Calculated properties

When gaseous SiF2Cl2⁻ (doublet, anion of: dichlorodifluorosilane) is calculated with ωB97X-D3(BJ), the ZPE correction is 0.213 eV, the lowest harmonic vibrational wavenumber is 125 cm^-1 and the max. harmonic vib. freq. is 841 cm^-1.

When gaseous Rh(O2CH)2⁺ (singlet, cation of: bis(formato)rhodium) is calculated with ωB97X-D3(BJ) (remark: a ground state's spin is unsure), the ZPE correction is 1.355 eV.

We ran ωB97X-D3(BJ) on gaseous AuMe(C2H4)⁻ (doublet, anion of: (ethylene)(methyl)gold) and found that its ZPE correction is 2.307 eV.

We ran ωB97X-D3(BJ) on gaseous TeH(SH)⁻ (doublet, anion of: hydrido(sulfanyl)tellurium) and found that its ZPE correction is 0.375 eV.